* KSc3O5 (Cmcm), (131) surface: r2SCAN+rVV10 surface energy 1.22 J m⁻²
* perovskite CaNbO₃, (110) surface plane: r2SCAN surface energy 1.37 J m⁻²
* CuMg₂AlTe₄ (I4̄, no. 82), (110) surface plane: r2SCAN+rVV10 surface energy 0.72 J m⁻²
* Nb₂Ag₂Hg₇Pb₅S₄ (Pm, no. 6), (001) surface plane: r2SCAN surface energy 0.25 J m⁻²
* Na₂Sc₄S₅ (P3̄m1, no. 164), (0001) surface plane: r2SCAN+rVV10 surface energy 0.39 J m⁻²
* RhAl₂ (I4/mmm, no. 139), (110) surface plane: PBEsol surface energy 1.26 J m⁻²
* In₂Te₂S (Imm2, no. 44), (141) surface plane: r2SCAN+rVV10 surface energy 0.47 J m⁻²
* TaCoB (Pnma, no. 62), (013) surface plane: r2SCAN surface energy 3.30 J m⁻²
* MnB2 (Pnma), (100) surface: r2SCAN surface energy 2.53 J m⁻²
* GaSCl (P3m1, no. 156), (101̄2) surface plane: r2SCAN+rVV10 surface energy 0.40 J m⁻²
* KZr₃O₂N₂ (P6₃mc, no. 186), (0001) surface plane: PBEsol surface energy 0.43 J m⁻²
* CaMg2Se3 (P-3m1), (10-12) surface: r2SCAN+rVV10 surface energy 0.52 J m⁻²
* ZnPSe₂S (C2/m, no. 12), (021) surface plane: r2SCAN (remark: perhaps lowered by a distortion) surface energy 0.14 J m⁻²
* Pt₄CuAl (Cm, no. 8), (201̄) surface plane: LDA surface energy 1.99 J m⁻²
* AgAu₂Sc₂InO₆ (C2/m, no. 12), (132̄) surface plane: r2SCAN surface energy 0.80 J m⁻²
* KNa11BiNb3O16 (Cm), (010) surface: r2SCAN surface energy 0.90 J m⁻²
* Sr₂BeTiO₅ (Imma, no. 74), (010) surface plane: r2SCAN surface energy 0.58 J m⁻²
* Y2RuIr (P4/mmm), (102) surface: r2SCAN surface energy 1.70 J m⁻²
* TaVO₄ (I4₁md, no. 109), (100) surface plane: r2SCAN+rVV10 surface energy 1.17 J m⁻²
* Ir7As5Te2Se9 (P1), (110) surface: r2SCAN+rVV10 (remark: may be polar) surface energy 1.25 J m⁻²
* SbS₂ (P3̄m1, no. 164), (0001) surface plane: r2SCAN+rVV10 surface energy 0.16 J m⁻²
* V₃O (P2₁/m, no. 11), (101) surface plane: r2SCAN surface energy 2.13 J m⁻²
* KEr₂CuS₄ (Cmcm, no. 63), (130) surface plane: r2SCAN surface energy 0.51 J m⁻²
* Mg₂HgZnSe₄ (I4̄2m, no. 121), (114) surface plane: r2SCAN+rVV10 surface energy 0.60 J m⁻²
* LiBiSeI₂ (P3m1, no. 156), (0001) surface plane: r2SCAN+D4 surface energy 0.15 J m⁻²
* Ag₃Sn₅P₆ (I4̄3m, no. 217), (310) surface plane: r2SCAN (remark: may be polar) surface energy 0.74 J m⁻²
* HgV₂O₆ (C2/m, no. 12), (201) surface plane: r2SCAN+rVV10 surface energy 0.46 J m⁻²
* CuHgTeI (Pmma, no. 51), (210) surface plane: r2SCAN+rVV10 surface energy 0.34 J m⁻²
* AgAlO2 (Pna21), (110) surface: r2SCAN (remark: may be polar) surface energy 1.17 J m⁻²
* Sc5Ir4Ga (P4/m), (120) surface: r2SCAN surface energy 1.82 J m⁻²
* TlHf₂AsSe₂ (P3̄m1, no. 164), (0001) surface plane: r2SCAN+rVV10 surface energy 0.35 J m⁻²
* Ta₃Co₃GaSiAs (P2₁2₁2₁, no. 19), (011) surface plane, without spin polarization: r2SCAN surface energy 2.36 J m⁻²